Calculated properties

HISS predicts that Ga₄CO₄ (I4̄) has a volume per atom of 12.8 A^3/atom.

SevenNet-0+D3(BJ) (machine-learned potential) predicts that BeCd₂Te₃ (P3m1) (+1.2% biaxial strain parallel to (0001)) has a volume per atom of 30.2 A^3/atom.